Computed values

Compound & Case & Functional & Remark & Surface excess energy per unit area relative to the parent crystal, averaged over both sides [J/m2] & Relative energy with the bulk monoclinic (P21/c) phase set to zero [meV per cation] \\
\hline
free-standing (011) slab of polar orthorhombic (Pca21) Hf$_{0.5}$Zr$_{0.5}$O$_{2}$ with 8 cation layers & polar axis c, Hf and Zr in alternate planes, with 1 × (O²⁻ added on the positive face and O²⁻ taken off on the negative face) per 37 Å² cell & one-shot HSE06 on r2SCAN+rVV10 orbitals and geometries & not checked against measurements; includes the effect of the field from its faces' net charge; it may have no barrier to the lower form; only metastable & 1.679 & 557.2 \\